Calculated properties

monoclinic hafnia, Tc replacing Hf, charge +2, spin 1/2, about C1 symmetry, nucleus: Hf with 7 O at 2.02 to 2.27 Å, 3.32 Å from the atom with the most spin by HSE06 => local spin population from Voronoi analysis 0.001 electrons
HBr-induced splitting of Zn(OH)(H2O)2-TeH (ZnTe model cluster) at its Zn–Te bond under aqueous conditions, 3 further explicit waters, etchant at 1 mol/L, its parts already together, a path on which the metal first binds the new group by ωB97M-V/SMD//B3LYP-D4 (remark: this method missed its lab check; includes the metal's uptake of water; the metal may hold too few waters) => electronic energy ΔE of the prereaction complex referenced to the free reactants -134.0 kJ mol⁻¹, electronic energy of transition state 1 (zinc–bromine bond formation) referenced to the infinitely separated reactants -124.0 kJ mol⁻¹, E_el(intermediate) − E_el(separated reactants) with the bond intact and a new non-H2O ligand on the metal -151.3 kJ mol⁻¹, second-step (Zn–Te bond scission) transition-state electronic energy relative to the reactants at infinite separation -101.0 kJ mol⁻¹, electronic energy of the post-reaction complex with respect to the separated reactants -106.9 kJ mol⁻¹
Al3Ta (I4/mmm, No. 139), D022 structure, in compression along [110], other stresses relaxed by PBEsol => true stress in compression at 12% strain 63.8 GPa
a-InZnO (In:Zn = 1:1), In atom (with a share of the trapped electrons; neighbours O at 2.08, 2.12, 2.47 and 2.56 Å; nearest metal Zn at 2.54 Å; 1.86 Å from the defect) at an O vacancy holding one H (charge -1; as H on metal; the missing O was bonded to 1 In and 2 Zn; nearest metals Zn at 1.7 Å, In at 1.9 Å, Zn at 2.0 Å, Zn at 3.1 Å and Zn at 3.4 Å) by HSE06 on r2SCAN geometries (remark: such values missed their lab check, which had only other elements; a learned potential made the glass; it may ionize in a larger cell; metals trap two of the electrons, and in HSE06 such forms are almost never as stable as charge +1) => ¹¹⁵In quadrupolar coupling constant C_Q -475 MHz, EFG asymmetry parameter η 0.75
alpha-quartz GeO2 (P3121), Pt on Ge's site by r²SCAN => nearest-neighbor Pt-O distance (charge state +3) 1.83 angstrom, Pt dopant offset from the lattice site at q = +3 1.09 angstrom, nearest-neighbor Pt-O distance (charge state 0) 1.94 angstrom, Pt dopant offset from the lattice site at q = 0 0.16 angstrom, nearest-neighbor Pt-O distance (charge state -1) 1.97 angstrom, Pt dopant offset from the lattice site at q = -1 0.23 angstrom
regular zirconium–oxygen bond near the interface of monoclinic ZrO2(001) on amorphous SiO2, 0.3 Å into the monoclinic ZrO2 from interface 1, total charge 0, reaction: Zr-O + H2 → Zr-H + H-O by r2SCAN+rVV10 + transition-state theory with a kT/h prefactor (remark: one path at one site in one model; not checked against measurements) => log10(k_f/s⁻¹) with zero-point energy correction at 125 °C -8.8, log10(k_f/s⁻¹) with zero-point energy correction at 400 °C 0.3, common logarithm of the zero-point-corrected back-reaction rate in s⁻¹ at 125 °C 8.1, common logarithm of the zero-point-corrected back-reaction rate in s⁻¹ at 400 °C 10.3
MgO (Fm-3m), Sc on Mg's site next to a vacancy of Mg, charge +2, spin 3/2, about C2v symmetry, nucleus: Mg with 6 O at 2.01 to 2.24 Å, 2.24 Å from the atom with the most spin, mean of 2 alike by DD-PBE0 on HSE06 geometries (remark: the isotropic part lacks core polarization) => ²⁵Mg Fermi contact term a_iso 1.74 MHz, axial component b of the ²⁵Mg hyperfine tensor (A_∥ = A_iso + 2b) -0.30 MHz
the aqueous cleavage of the Si-O bond of Si(OH)2F-OSi(OH)3 (a cluster model of SiO2) by acid hydrolysis with H3O⁺, 2 further explicit waters, etchant at 1 mol/L, associative path by B3LYP-D4/C-PCM (remark: this method missed its lab check; probably too high, as the hydronium must stay beside the bond) => rise in G at 25 °C evaluated between the same two points as the ωB97M-V barrier 89.8 kJ mol⁻¹
an extra He atom in amorphous Ta36Si14N50, in one cell, at the most stable site, with nearby atoms N 2.28, N 2.34, N 2.46, Ta 2.74, Ta 3.01, Ta 3.28, Ta 3.39 Å away, without zero-point energy by RPBE on rescaled r2SCAN geometries (remark: not checked against measurements; a learned potential made the glass) => minimum solution energy per He atom, referenced to gaseous He 0.80 eV
amorphous In-Ga-Zn oxide (In:Ga:Zn = 4:1:1), O atom (bonded to 3 In and 1 Zn; 3.07 Å from the defect) at interstitial H (charge -1; as H on metal; nearest metals Zn at 1.7 Å, In at 1.9 Å, In at 3.1 Å, Zn at 3.2 Å and In at 3.2 Å) by HSE06 on r2SCAN geometries (remark: such values missed their lab check; a learned potential made the glass; usually not the lowest form at this charge) => C_Q(¹⁷O) -2.99 MHz
non-crystalline In–Ga–Zn oxide with [In]:[Ga]:[Zn] = 1:3:2, Ga atom (with a share of the trapped electrons; neighbours O at 1.86, 1.87 and 1.89 Å; nearest metal In at 2.54 Å; 3.36 Å from the defect) at interstitial H (charge -1; as a hydroxyl; nearest metals Ga at 2.4 Å, Ga at 2.7 Å, Ga at 2.7 Å, In at 2.7 Å and In at 2.8 Å) by HSE06 ΔSCF on r2SCAN geometries (remark: not checked against measurements; a learned potential made the glass; metals trap two of the electrons, and in HSE06 such forms are almost never as stable as charge +1; without the cell's charged background, about 0.2 eV higher per unit of positive charge) => E_B(Ga 2p) − ⟨E_B(Ga 2p, defect-free film)⟩ -0.38 eV
bare CoO(100), reaction Co(CF3COO)2* + 2 H* (on O) → Co vacancy holding 2 H + Co(CF3COO)2(g) at a top Co atom (originally bonded to 5 O), 1.42 nm² cell by rev-vdW-DF2//r2SCAN+rVV10 (remark: not checked against measurements; a structure isn't fully relaxed; includes a rearrangement of the surface; its electronic state is in doubt) => ΔE_des of the etch product 3.44 eV
NiSi2 (Fm-3m, No. 225), fluorite-type structure, in tension along [100], other stresses relaxed by r²SCAN (remark: past the first instability in r2SCAN) => smallest Christoffel matrix eigenvalue ρv² over all directions at 40% tensile strain -9.2 GPa, smallest Christoffel matrix eigenvalue ρv² over all directions at 42.5% tensile strain -18.0 GPa, smallest Christoffel matrix eigenvalue ρv² over all directions at 47.5% tensile strain -42.2 GPa, smallest Christoffel matrix eigenvalue ρv² over all directions at 52.5% tensile strain -39.2 GPa
HfSiO4 (I41/amd, No. 141), Pd at the Si position (Pd_Si) by HSE06 => zero-phonon energy for hole capture at a centre of charge -2 3.68 eV, reorganization energy for hole capture by the q = -2 defect 1.03 eV, average phonon energy for hole capture in charge state -2 69 meV, lower bound on the Huang–Rhys factor S for hole capture in charge state -2 14.8, classical activation energy for non-radiative capture of a hole by the defect with charge -2 1.72 eV, emission maximum assuming radiative hole capture by a center of charge -2 2.66 eV
the gas-phase dissociative ionization e⁻ + Ga(NH2)(NHtBu)2 → Ga(NHtBu)2⁺ + NH2 + 2 e⁻ by r2SCAN-D4//ωB97X-D3(BJ) (remark: not checked against measurements) => thermochemical onset at 0 K 9.38 eV
the gas-phase protolysis MoOF4 + CH3CH(CH3)OH → MoO(CH3CH(CH3)O)F3 + HF by ωB97M-V//ωB97X-D3(BJ) (remark: this method missed its lab check on transition metals' reaction enthalpies) => ΔH of reaction at 298 K -10.2 kJ mol⁻¹, Δ_rG(100 °C, 1 bar) 0.6 kJ mol⁻¹, Δ_rG(200 °C, 1 bar) 4.2 kJ mol⁻¹, Δ_rG(300 °C, 1 bar) 7.7 kJ mol⁻¹, Δ_rG(400 °C, 1 bar) 11.3 kJ mol⁻¹
Co (P63/mmc, No. 194), isolated 1.19 nm thick (0001) slab, 6 atomic layers, with 9.6 O atoms/nm² adsorbed in an ordered layer on the top face by r2SCAN on rescaled PBEsol geometries (remark: this method missed its lab check on elements' work functions) => work function Φ averaged over both faces 5.53 eV
adsorbed BCl3 on bare amorphous Al2O3, coverage 0.90 per nm², intact by rev-vdW-DF2//r2SCAN+rVV10 (remark: not checked against measurements; one small patch, and a learned potential made the glass; at best metastable, as a reacted form is lower in r2SCAN+rVV10; a bond of the surface opens) => electronic adsorption energy ΔE_ads, exothermic negative -1.93 eV
AlRh (Pm-3m, No. 221), Ru diffusion by exchange with a vacancy, on Rh's site, paired with a vacancy of Rh by PBEsol on r2SCAN geometries (remark: not checked against measurements) => solute–vacancy binding energy (positive = attractive) -0.06 eV
a-InGaO (In:Ga = 2:1), Ga atom (bonded to 5 O; 2.72 Å from the defect) at interstitial H (charge +1; as a hydroxyl; nearest metals In at 2.4 Å, In at 2.4 Å, In at 2.7 Å, Ga at 2.7 Å and Ga at 2.9 Å) by HSE06 on r2SCAN geometries (remark: such values missed their lab check; a learned potential made the glass) => ⁷¹Ga C_Q 8.7 MHz
AlOs (Pm-3m, No. 221), randomly distributed Os_Al substitutional defects, 6.1 per 100 lattice sites, or 12% of the Al sites, begun with parallel moments, atoms at rest, averaged over directions by LDA + Kubo-Greenwood on PBEsol geometries (remark: spin-orbit coupling, which is left out, would probably raise it; relaxed without spin) => spin-up residual resistivity (spin parallel to the initial moments) 100 uOhm cm, residual resistivity ρ_↓ of the spin channel antiparallel to the initial magnetic moments 99 uOhm cm
one B atom on isolated single-layer h-BN with a tetravacancy of one N and its three neighbours, functionalized with 6 H atoms, one on each rim atom by RPBE-D3(0) on r2SCAN+rVV10 geometries (remark: barely checked against measurements; a lower state that displaces an atom of the sheet isn't counted) => energy released on binding the free atom at its most stable site 2.41 eV, relative stability vs an adatom on the pristine sheet at the deepest site (negative = more stable) -1.84 eV
rhombohedral perovskite AlLaO3, Co at the Al position (Co_Al), in its lowest form at each charge by HSE06 (remark: rough, as the host's stress is far from linear; not checked against measurements) => relaxation volume in charge state 0 -0.2 Å³, formation energy sensitivity to equibiaxial tensile strain in the (001) plane for the defect with charge 0, ∂E_form/∂ε -3 meV/%, strain derivative of the defect formation energy under uniaxial tension along [100], charge state 0 -1 meV/%
gaseous SnCl4(NMe3), name: tetrachloro(trimethylamine)tin by G0W0@ωB97X-D3(BJ)//ωB97X-D3(BJ) (remark: not checked against measurements) => E_B of occupied level 2 (numbered from the HOMO, degenerate levels grouped) 11.1 eV, E_B of occupied level 3 (numbered from the HOMO, degenerate levels grouped) 11.5 eV, E_B of occupied level 4 (numbered from the HOMO, degenerate levels grouped) 11.7 eV, E_B of occupied level 5 (numbered from the HOMO, degenerate levels grouped) 12.0 eV, E_B of occupied level 6 (numbered from the HOMO, degenerate levels grouped) 13.1 eV, E_B of occupied level 7 (numbered from the HOMO, degenerate levels grouped) 13.6 eV
reactant complex of the gas-phase ligand exchange Ti(CH3)2Cp2 + AlCl3 → Ti(CH3)Cp2Cl + Al(CH3)Cl2, singlet by ωB97X-D3(BJ) => Ti–C distance (bond broken in the reaction) 2.21 angstrom, Mayer bond order of the Ti–C bond broken in the reaction 0.81, Al–Cl distance (bond broken in the reaction) 2.13 angstrom, Mayer bond order of the Al–Cl bond broken in the reaction 1.10, separation of the titanium and chlorine atoms between which the reaction forms a bond 4.99 angstrom, Mayer bond order of the new Ti–Cl bond made by the reaction 0.00
reaction SiCl4* → SiCl3* + Cl* on Si-terminated IrSi(011) (axes b < a < c) precovered with 2.5 CH2CHCH2 per nm², 1.57 nm² cell by harmonic transition-state theory on RPBE//rev-vdW-DF2 (remark: the barrier may be too high, as the path starts above the reactants' lowest state; may be too fast, as any rise to the separated fragments isn't counted; the reactant is unbound in this method, so this means little) => log10 of the forward rate constant in s⁻¹ at 200 °C -6.4, log10 of the forward rate constant in s⁻¹ at 300 °C -3.1, log10 of the forward rate constant in s⁻¹ at 400 °C -0.8
non-crystalline In–Ga–Zn oxide with [In]:[Ga]:[Zn] = 3:1:1, Zn atom (bonded to 4 O at 1.94 to 2.02 Å), defect-free, quenched sample 5 by r2SCAN with semicore states (remark: such values missed their lab check; a learned potential made the glass) => ⁶⁷Zn quadrupolar coupling constant C_Q 25.5 MHz
lone Ag ad-atom on W(100) by transition-state theory on PBEsol with r2SCAN+rVV10's prefactor (remark: the same calculation in r2SCAN+rVV10 missed its lab check on barriers) => single-path hopping rate in the most favorable direction at 25 °C 5400 s⁻¹, single-path hopping rate in the most favorable direction at 100 °C 280000 s⁻¹, single-path hopping rate in the most favorable direction at 250 °C 2.5e+07 s⁻¹, single-path hopping rate in the most favorable direction at 400 °C 3e+08 s⁻¹
heavily titanium-doped 3C-SiC (F-43m, doping concentration 3.0×10²¹ cm⁻³, 6.25% Si-site substitution), periodic array of neutral dopants, at the undoped r2SCAN lattice, no spin-orbit coupling by HSE06 on r2SCAN geometries (remark: not checked against measurements) => conduction electron group velocity as a fraction of the undoped band's at the filling level for one electron per dopant atom, corrected for folding by the dopant superlattice 0.87, spectral weight of the unfolded conduction band at the level corresponding to one electron per dopant 74 %, Ti-projected weight of the conduction band at the E_F expected for one electron per dopant 29 %, replaced-atom character of the undoped conduction band at the energy corresponding to a filling of one electron per dopant 4.7 %
sulfur diffusion along the Σ5 (310)[001] symmetric tilt grain boundary in fcc rhodium by r²SCAN (remark: this method missed its lab check) => segregation energy from the energetically most favorable site in bulk rhodium (negative if exothermic) -1.83 eV
wurtzite GaN, In–Mg complex (In_Ga–Mg_Ga), charge 0, spin 1/2, about C1 symmetry by r2SCAN on HSE06 geometries (remark: may not be the lowest state of this charge; the cell is far too small for this state; sensitive to the k-mesh) => spin population summed over all Ga atoms -0.04 electrons, spin population summed over all In atoms 0.00 electrons, spin population summed over all Mg atoms 0.00 electrons, spin population summed over all N atoms 1.04 electrons
baddeleyite (ZrO2), F–F complex (F_O–F_i), charge -1, spin 1/2, on the O site with 3 Zr at a mean 2.09 Å, about C1 symmetry, nucleus: Zr with 7 O at 2.07 to 2.32 Å, 3.37 Å from the atom with the most spin by PBEsol on HSE06 geometries (remark: hardly checked against measurements for such a metal; much of the isotropic part may be the PAW potential's error; the isotropic part is numerically unsure by about 3 MHz; the orbital term is left out, and may be large; the isotropic part lacks core polarization) => ⁹¹Zr isotropic hyperfine coupling constant 16.3 MHz